Simulation summary

Task: estimate the HSE06 result for BaSrMg2Zn2P4 [No. 11].
Answer: highest Γ-point phonon frequency without LO–TO splitting (HSE06) 368 cm^-1, HSE06 integrated intensity of the strongest infrared band 891 km/mol per formula unit, total IR intensity per unit volume (HSE06) 22.38 km/mol per Å³ and HSE06 IR intensity ratio I_max/ΣI 17 %